First-principles data

| crystal | space group | case | theory | remark | result |
|---|---|---|---|---|---|
| InTe | R-3m, no. 166 | under biaxial strain of -2.4% in the (0001) plane, other dimensions fixed | rev-vdW-DF2 | - | energy relative to the unstrained cell 9.626 meV/atom; mean in-plane stress, positive in tension -1.690 GPa |
| Cr3Si-type V3Pt | - | uniaxial strain ∥ [110]: +0.75% | MEAM (force field) | - | energy relative to the unstrained cell 0.323 meV/atom; uniaxial stress, positive in tension 0.986 GPa |
| GeSi10C | P3m1, no. 156 | under biaxial strain of -3% in the (0001) plane, other dimensions fixed | DFT (LDA) | - | energy relative to the unstrained cell 26.03 meV/atom; mean in-plane stress, positive in tension -8.124 GPa |
| CoPdCu2N | P4/mmm, no. 123 | under biaxial strain of -4.5% in the (001) plane | AM05 | doubtful | energy relative to the unstrained cell 52.81 meV/atom |
| rutile GeO2 | - | uniaxial strain ∥ [110]: +2% | r²SCAN+D3(BJ) | - | energy relative to the unstrained cell 5.106 meV/atom; uniaxial stress, positive in tension 8.611 GPa |
| TaFePtPd | I-4m2, no. 119 | under biaxial strain of +1% in the (001) plane | EAM (force field) | doubtful: it relaxed to a cell whose proportions differ from the given one's by over 8% | energy relative to the unstrained cell 0.785 meV/atom; mean in-plane stress, positive in tension 0.824 GPa |
| Ba3OS2 | P-3m1 | +2.4% uniaxial strain along [1-100], other dimensions held | mBEEF | - | energy relative to the unstrained cell 2.664 meV/atom; uniaxial stress, positive in tension 1.430 GPa |
| ThCdNAs | R-3m | -1.5% uniaxial strain along [11-20] | SevenNet-0+D3(BJ) (machine-learned potential) | - | energy relative to the unstrained cell 1.156 meV/atom; uniaxial stress, positive in tension -1.216 GPa |
| Ca2CdIBr5 | Cm | +1.2% uniaxial strain along [010] | rVV10 | - | energy relative to the unstrained cell 0.500 meV/atom; uniaxial stress, positive in tension 0.407 GPa |
| SnSi2 | I-4m2 | +2% biaxial strain in the (001) plane, other dimensions held | DFT-PBEsol | - | energy relative to the unstrained cell 9.050 meV/atom; mean in-plane stress, positive in tension 2.978 GPa |
| thortveitite-type Sc2Si2O7 | - | under biaxial strain of -3% in the (100) plane | DFT (LDA) | - | energy relative to the unstrained cell 15.83 meV/atom; mean in-plane stress, positive in tension -7.269 GPa |
| rock-salt CaTe | Fm-3m | +4.5% biaxial strain in the (110) plane | MACE-MPA-0+D3(BJ) (machine-learned potential) | - | energy relative to the unstrained cell 30.12 meV/atom; mean in-plane stress, positive in tension 3.189 GPa |
| NaLi3B2F10 | C2/m, no. 12 | under biaxial strain of +1% in the (001) plane | PET-OMat-S (machine-learned potential) | - | energy relative to the unstrained cell 0.599 meV/atom; mean in-plane stress, positive in tension 0.813 GPa |
| B27 TiSi | - | under biaxial strain of +1% in the (001) plane | MACE-MPA-0 (machine-learned potential) | - | energy relative to the unstrained cell 2.775 meV/atom; mean in-plane stress, positive in tension 2.963 GPa |
| ordered BeS0.5Se0.5 | I-42d, no. 122 | +1.6% [100] uniaxial strain, lateral dimensions fixed | DFT-r2SCAN | - | energy relative to the unstrained cell 1.757 meV/atom; uniaxial stress, positive in tension 2.332 GPa |
| SiSSe | C2/m, no. 12 | under biaxial strain of -4.5% in the (001) plane | r²SCAN+D3(BJ) | - | energy relative to the unstrained cell 27.01 meV/atom; mean in-plane stress, positive in tension -4.029 GPa |
| rock-salt PbS | - | +1% [110] uniaxial strain, lateral dimensions fixed | r²SCAN+SOC | - | energy relative to the unstrained cell 0.774 meV/atom; uniaxial stress, positive in tension 0.985 GPa |
| SrAg2Ga | R-3m, no. 166 | +1.6% [1-100] uniaxial strain, lateral dimensions fixed | SevenNet-0 (machine-learned potential) | - | energy relative to the unstrained cell 1.590 meV/atom; uniaxial stress, positive in tension 1.246 GPa |
| Ga3Al2BAs6 | P3m1, no. 156 | under biaxial strain of -0.8% in the (0001) plane | DFT (LDA) | - | energy relative to the unstrained cell 1.489 meV/atom; mean in-plane stress, positive in tension -1.430 GPa |
| ordered Si0.5Sn0.5 | P6_3mc, no. 186 | under biaxial strain of -1% in the (0001) plane | DFT (LDA) | - | energy relative to the unstrained cell 2.535 meV/atom; mean in-plane stress, positive in tension -1.533 GPa |
| Y3AlN | Pm-3m, no. 221 | under biaxial strain of +1.6% in the (111) plane | PET-OMAD-S (machine-learned potential) | - | energy relative to the unstrained cell 6.579 meV/atom; mean in-plane stress, positive in tension 3.058 GPa |
| β-Mg2Si | - | under biaxial strain of +2% in the (111) plane | LAK | - | energy relative to the unstrained cell 7.516 meV/atom; mean in-plane stress, positive in tension 2.770 GPa |
| TiSi4TaC6 | P3m1, no. 156 | under biaxial strain of +2.4% in the (10-10) plane, other dimensions fixed | r²SCAN+SOC | - | energy relative to the unstrained cell 20.19 meV/atom; mean in-plane stress, positive in tension 11.21 GPa |
| alpha-Sn | Fd-3m | +6.75% shear strain between [110] and [001] | GFN1-xTB (tight binding) | - | energy relative to the unstrained cell 12.75 meV/atom; shear stress 1.557 GPa |
| Na2MgHgF6 | R3 | -1% uniaxial strain along [1-100] | DFT-PBEsol | - | energy relative to the unstrained cell 0.237 meV/atom; uniaxial stress, positive in tension -0.562 GPa |
| CsKAgSb | P2_1/m, no. 11 | under biaxial strain of -1.2% in the (001) plane | MACE-MPA-0 (machine-learned potential) | - | energy relative to the unstrained cell 0.673 meV/atom; mean in-plane stress, positive in tension -0.218 GPa |
| BaSiN2 | I-42d, no. 122 | under biaxial strain of +1.6% in the (110) plane | SCAN | - | energy relative to the unstrained cell 3.330 meV/atom; mean in-plane stress, positive in tension 2.436 GPa |
| GaBP2 | P-4m2, no. 115 | uniaxial strain ∥ [001]: +0.5% | optPBE-vdW | - | energy relative to the unstrained cell 0.220 meV/atom; uniaxial stress, positive in tension 0.909 GPa |
| 3R-WSe2 | - | under biaxial strain of +1% in the (0001) plane | GFN1-xTB (tight binding) | doubtful: it relaxed to a cell whose proportions differ from the given one's by over 8% | energy relative to the unstrained cell 2.325 meV/atom; mean in-plane stress, positive in tension 1.954 GPa |
| CdSiN2 | I-42d, no. 122 | under biaxial strain of -2.25% in the (001) plane | DFT-r2SCAN | - | energy relative to the unstrained cell 8.849 meV/atom; mean in-plane stress, positive in tension -5.344 GPa |
| Al7As2Sb5 | R3m, no. 160 | uniaxial strain ∥ [11-20]: +1% | DFT-r2SCAN | - | energy relative to the unstrained cell 0.769 meV/atom; uniaxial stress, positive in tension 0.891 GPa |
| LiCu2BiS4 | I-42m, no. 121 | under biaxial strain of +0.75% in the (001) plane | DFT-HSE06 | - | energy relative to the unstrained cell 0.378 meV/atom; mean in-plane stress, positive in tension 0.393 GPa |